We ran PET-OMat-S (machine-learned potential) on SnSi2Ge3 (space group I-4m2) (+1.5% biaxial strain in the (001) plane) and found that its strain energy per atom is 3.332 meV atom⁻¹ and its ⟨σ<sub>∥</sub>⟩ (tension positive) is 1.414 GPa.